reaction TiCl4(g) + 3 SiH3CH3(g) → TiSi(s) + 2 SiCl2(g) + 3 H2(g) + 3 CH4(g) / RPBE//rev-vdW-DF2 (remark: this method missed its lab check, putting depositions too far uphill) / electronic contribution to the reaction energy 2.04 eV / reaction Gibbs energy at 200 °C with all gaseous species at partial pressures of 1 bar -0.21 eV / reaction Gibbs energy at 300 °C with all gaseous species at partial pressures of 1 bar -0.67 eV / reaction Gibbs energy at 400 °C with all gaseous species at partial pressures of 1 bar -1.12 eV
the reaction WCl6(g) + 3 Al(CH3)3(g) → W(s) + 3 Al(CH3)Cl2(g) + 3 C2H6(g) / RPBE//rev-vdW-DF2 (remark: this method missed its lab check, putting depositions too far uphill) / electronic contribution to the reaction energy -7.36 eV / reaction Gibbs energy at 200 °C with all gaseous species at partial pressures of 1 bar -8.07 eV / reaction Gibbs energy at 300 °C with all gaseous species at partial pressures of 1 bar -8.26 eV / reaction Gibbs energy at 400 °C with all gaseous species at partial pressures of 1 bar -8.43 eV
reaction 1/4 [CuCl]4(g) + 1/2 HCOOH(g) → Cu(s) + 1/2 CO2(g) + HCl(g) / optB88-vdW//rev-vdW-DF2 (remark: this method missed its lab check, putting depositions too far uphill) / electronic contribution to the reaction energy -0.08 eV / reaction Gibbs energy at 200 °C with all gaseous species at partial pressures of 1 bar -0.55 eV / reaction Gibbs energy at 300 °C with all gaseous species at partial pressures of 1 bar -0.63 eV / reaction Gibbs energy at 400 °C with all gaseous species at partial pressures of 1 bar -0.71 eV
the reaction TiI4(g) + 6 SiH2Cl2(g) → TiSi2(s) + 4 SiHCl3(g) + 2 H2(g) + 4 HI(g) / optB88-vdW//rev-vdW-DF2 (remark: this method missed its lab check, putting depositions too far uphill) / electronic contribution to the reaction energy 2.94 eV / reaction Gibbs energy at 200 °C with all gaseous species at partial pressures of 1 bar 1.30 eV / reaction Gibbs energy at 300 °C with all gaseous species at partial pressures of 1 bar 1.02 eV / reaction Gibbs energy at 400 °C with all gaseous species at partial pressures of 1 bar 0.72 eV
reaction Cu(hfac)2(g) + 7/3 Al(C2H5)3(g) → CuAl2(s) + 1/3 Al(C2H5)2(hfac)(g) + CF2CCHCCF(g) + 19/3 C2H4(g) + 10/3 CO(g) + 7 HF(g), hfac: hexafluoroacetylacetonate / RPBE//rev-vdW-DF2 (remark: this method missed its lab check, putting depositions too far uphill) / electronic contribution to the reaction energy 6.30 eV / reaction Gibbs energy at 200 °C with all gaseous species at partial pressures of 1 bar -5.22 eV / reaction Gibbs energy at 300 °C with all gaseous species at partial pressures of 1 bar -7.42 eV / reaction Gibbs energy at 400 °C with all gaseous species at partial pressures of 1 bar -9.60 eV
the reaction Pt(acac)2(g) + 3/4 CH3CH(CH3)OH(g) → Pt(s) + 7/4 Hacac(g) + 3/4 CH3C(CH3)O(g) + 3/8 C2H4(g) + 1/2 CO(g), Hacac: acetylacetone (enol), acac: acetylacetonate / optB88-vdW//rev-vdW-DF2 (remark: this method missed its lab check, putting depositions too far uphill) / electronic contribution to the reaction energy -0.06 eV / reaction Gibbs energy at 200 °C with all gaseous species at partial pressures of 1 bar -1.66 eV / reaction Gibbs energy at 300 °C with all gaseous species at partial pressures of 1 bar -1.95 eV / reaction Gibbs energy at 400 °C with all gaseous species at partial pressures of 1 bar -2.24 eV
reaction Ru(C6H6)(chd)(g) + 3/2 HCHO(g) → Ru(s) + C6H6(g) + 3 C2H2(g) + 3/2 CO(g) + 5/2 H2(g), chd: 1,3-cyclohexadiene / r2SCAN+rVV10//rev-vdW-DF2 (remark: this method missed its lab check, putting depositions too far uphill) / electronic contribution to the reaction energy 7.27 eV / reaction Gibbs energy at 200 °C with all gaseous species at partial pressures of 1 bar 2.57 eV / reaction Gibbs energy at 300 °C with all gaseous species at partial pressures of 1 bar 1.75 eV / reaction Gibbs energy at 400 °C with all gaseous species at partial pressures of 1 bar 0.92 eV
reaction Ni(acac)2(g) + SiH3CH3(g) → NiSi(s) + 2 Hacac(g) + 1/5 CH2CCHCCH(g) + 8/5 H2(g), Hacac: acetylacetone (enol), acac: acetylacetonate / RPBE//rev-vdW-DF2 (remark: this method missed its lab check, putting depositions too far uphill) / electronic contribution to the reaction energy 0.05 eV / reaction Gibbs energy at 200 °C with all gaseous species at partial pressures of 1 bar -1.29 eV / reaction Gibbs energy at 300 °C with all gaseous species at partial pressures of 1 bar -1.54 eV / reaction Gibbs energy at 400 °C with all gaseous species at partial pressures of 1 bar -1.78 eV
reaction Ni(CH2CHCH2)2(g) + 3 [Al(CH3)2Cl]2(g) + 5/2 H2(g) → NiAl(s) + 2 Al(CH2CHCH2)(CH3)2(g) + 3 Al(CH3)Cl2(g) + 5 CH4(g) / optB88-vdW//rev-vdW-DF2 (remark: this method missed its lab check, putting depositions too far uphill) / electronic contribution to the reaction energy -0.71 eV / reaction Gibbs energy at 200 °C with all gaseous species at partial pressures of 1 bar -2.97 eV / reaction Gibbs energy at 300 °C with all gaseous species at partial pressures of 1 bar -3.48 eV / reaction Gibbs energy at 400 °C with all gaseous species at partial pressures of 1 bar -3.97 eV
reaction 2 Ni(EtCp)2(g) + 3 AlI3(g) + 5/2 H2(g) → Ni2Al3(s) + 4 cyclo[C(CHCH3)CHCHCHCH](g) + 9 HI(g) / r2SCAN+rVV10//rev-vdW-DF2 (remark: this method missed its lab check, putting depositions too far uphill) / electronic contribution to the reaction energy 9.49 eV / reaction Gibbs energy at 200 °C with all gaseous species at partial pressures of 1 bar 4.98 eV / reaction Gibbs energy at 300 °C with all gaseous species at partial pressures of 1 bar 4.21 eV / reaction Gibbs energy at 400 °C with all gaseous species at partial pressures of 1 bar 3.43 eV
reaction Mo(N(CH3)2)4(g) + 2 SiH4(g) → MoSi2(s) + 4 HN(CH3)2(g) + 2 H2(g) / optB88-vdW//rev-vdW-DF2 (remark: this method missed its lab check, putting depositions too far uphill) / electronic contribution to the reaction energy -2.69 eV / reaction Gibbs energy at 200 °C with all gaseous species at partial pressures of 1 bar -4.29 eV / reaction Gibbs energy at 300 °C with all gaseous species at partial pressures of 1 bar -4.68 eV / reaction Gibbs energy at 400 °C with all gaseous species at partial pressures of 1 bar -5.06 eV
reaction Mo(N(CH3)2)4(g) + 24/13 SiH4(g) → Mo(s) + 24/13 SiH3N(CH3)2(g) + 24/13 HN(CH3)2(g) + 4/13 C2H6(g) + 2/13 N2(g) / RPBE//rev-vdW-DF2 (remark: this method missed its lab check, putting depositions too far uphill) / electronic contribution to the reaction energy -2.45 eV / reaction Gibbs energy at 200 °C with all gaseous species at partial pressures of 1 bar -3.38 eV / reaction Gibbs energy at 300 °C with all gaseous species at partial pressures of 1 bar -3.61 eV / reaction Gibbs energy at 400 °C with all gaseous species at partial pressures of 1 bar -3.83 eV
the reaction Co(acac)3(g) + 1/2 Si2H6(g) → CoSi(s) + 9/2 C2H4(g) + 6 CO(g) + 3 H2(g), acac: acetylacetonate / rev-vdW-DF2 (remark: this method missed its lab check, putting depositions too far uphill) / electronic contribution to the reaction energy 9.69 eV / reaction Gibbs energy at 200 °C with all gaseous species at partial pressures of 1 bar -0.19 eV / reaction Gibbs energy at 300 °C with all gaseous species at partial pressures of 1 bar -2.00 eV / reaction Gibbs energy at 400 °C with all gaseous species at partial pressures of 1 bar -3.79 eV
the reaction Ni(dmap)2(g) + Si2H6(g) → Ni(s) + 2 SiH3OCH(CH2N(CH3)2)(CH3)(g), dmap: 1-dimethylamino-2-propoxide / r2SCAN+rVV10//rev-vdW-DF2 (remark: this method missed its lab check, putting depositions too far uphill) / electronic contribution to the reaction energy -2.22 eV / reaction Gibbs energy at 200 °C with all gaseous species at partial pressures of 1 bar -2.38 eV / reaction Gibbs energy at 300 °C with all gaseous species at partial pressures of 1 bar -2.42 eV / reaction Gibbs energy at 400 °C with all gaseous species at partial pressures of 1 bar -2.46 eV
reaction 2 HfCp2Cl2(g) + 1/2 H2(g) + 2 SiH4(g) → HfSi2(s) + HfCl4(g) + 17/2 C2H2(g) + 3 CH4(g) / rev-vdW-DF2 (remark: this method missed its lab check, putting depositions too far uphill) / electronic contribution to the reaction energy 17.14 eV / reaction Gibbs energy at 200 °C with all gaseous species at partial pressures of 1 bar 10.36 eV / reaction Gibbs energy at 300 °C with all gaseous species at partial pressures of 1 bar 9.01 eV / reaction Gibbs energy at 400 °C with all gaseous species at partial pressures of 1 bar 7.65 eV
reaction Co(Me-amd)2(g) + 8/3 O3(g) → Co(s) + 4 CO2(g) + 4 HCN(g) + 7 H2(g), Me-amd: N,N'-dimethylacetamidinate / r2SCAN+rVV10//rev-vdW-DF2 (remark: this method missed its lab check, putting depositions too far uphill) / electronic contribution to the reaction energy -12.88 eV / reaction Gibbs energy at 200 °C with all gaseous species at partial pressures of 1 bar -21.49 eV / reaction Gibbs energy at 300 °C with all gaseous species at partial pressures of 1 bar -22.96 eV / reaction Gibbs energy at 400 °C with all gaseous species at partial pressures of 1 bar -24.44 eV